Computed values

formula; case; method; remark; result
Al/Ni-terminated NiAl(110) with one Ni atom 2.1 Å below the surface replaced by Br; -; rev-vdW-DF2; metastable, as a structure with a displaced host atom lies over 1 eV lower; "perpendicular height of bromine measured from the outermost atoms of the clean surface -1.60 angstrom; off-center displacement of Br 0.54 angstrom; nearest-neighbor Br–Ni distance 2.57 angstrom; nearest-neighbor Br–Al distance 2.64 angstrom; partial charge on Br from Bader analysis -0.99 e; largest atomic displacement in the host lattice 0.62 angstrom"
substitutional Br on one Al site 2.3 Å below the Al-terminated θ-CuAl2(001) surface; off-site relaxation of Br; rev-vdW-DF2; metastable, as a structure with a displaced host atom lies over 1 eV lower; "perpendicular height of bromine measured from the outermost atoms of the clean surface -2.94 angstrom; off-center displacement of Br 0.82 angstrom; nearest-neighbor Br–Al distance 2.65 angstrom; nearest-neighbor Br–Cu distance 2.70 angstrom; partial charge on Br from Bader analysis -0.89 e; largest atomic displacement in the host lattice 0.43 angstrom"
Br in place of one Si atom 2.5 Å below the Ni/Si-terminated NiSi(111) surface; axes b < a < c; rev-vdW-DF2; -; "perpendicular height of bromine measured from the outermost atoms of the clean surface -2.38 angstrom; off-center displacement of Br 0.16 angstrom; nearest-neighbor Br–Ni distance 2.40 angstrom; nearest-neighbor Br–Si distance 2.89 angstrom; partial charge on Br from Bader analysis -0.29 e; largest atomic displacement in the host lattice 0.33 angstrom"
one Br atom filling a monovacancy 0.7 Å beneath the Mo(111) surface; off-site relaxation of Br; rev-vdW-DF2; -; "perpendicular height of bromine measured from the outermost atoms of the clean surface 1.25 angstrom; off-center displacement of Br 1.97 angstrom; nearest-neighbor Br–Mo distance 2.75 angstrom; partial charge on Br from Bader analysis -0.58 e; largest atomic displacement in the host lattice 0.19 angstrom"
one Br atom filling a monovacancy 2.3 Å beneath the Pt(111) surface; -; rev-vdW-DF2; -; "perpendicular height of bromine measured from the outermost atoms of the clean surface -1.99 angstrom; off-center displacement of Br 0.41 angstrom; nearest-neighbor Br–Pt distance 2.58 angstrom; partial charge on Br from Bader analysis 0.14 e; largest atomic displacement in the host lattice 0.20 angstrom"
Br in place of one Si atom in the top plane of the Si-terminated hexagonal MoSi2(10-11) surface; off-site relaxation of Br; rev-vdW-DF2; -; "perpendicular height of bromine measured from the outermost atoms of the clean surface 1.17 angstrom; off-center displacement of Br 2.16 angstrom; nearest-neighbor Br–Si distance 2.42 angstrom; nearest-neighbor Br–Mo distance 2.72 angstrom; partial charge on Br from Bader analysis -0.53 e; largest atomic displacement in the host lattice 0.20 angstrom"
Al/Co-terminated CoAl(110) with one outermost Al atom replaced by Br; off-site relaxation of Br; rev-vdW-DF2; -; "perpendicular height of bromine measured from the outermost atoms of the clean surface 1.50 angstrom; off-center displacement of Br 1.84 angstrom; nearest-neighbor Br–Co distance 2.36 angstrom; partial charge on Br from Bader analysis -0.39 e; largest atomic displacement in the host lattice 0.14 angstrom"
single substitutional Br impurity in the surface plane of Ru(0001); off-site relaxation of Br; rev-vdW-DF2; -; "perpendicular height of bromine measured from the outermost atoms of the clean surface 1.75 angstrom; off-center displacement of Br 2.14 angstrom; nearest-neighbor Br–Ru distance 2.51 angstrom; partial charge on Br from Bader analysis -0.33 e; largest atomic displacement in the host lattice 0.09 angstrom"
one Br atom filling a monovacancy 2.2 Å beneath the Rh(111) surface; -; rev-vdW-DF2; -; "perpendicular height of bromine measured from the outermost atoms of the clean surface -1.73 angstrom; off-center displacement of Br 0.46 angstrom; nearest-neighbor Br–Rh distance 2.44 angstrom; partial charge on Br from Bader analysis 0.00 e; largest atomic displacement in the host lattice 0.24 angstrom"
CsCl-type RuSi(110) slab with one Br-for-Si substitution 2.1 Å below its Ru/Si-terminated surface; -; rev-vdW-DF2; -; "perpendicular height of bromine measured from the outermost atoms of the clean surface -1.94 angstrom; off-center displacement of Br 0.16 angstrom; nearest-neighbor Br–Ru distance 2.39 angstrom; partial charge on Br from Bader analysis -0.12 e; largest atomic displacement in the host lattice 0.19 angstrom"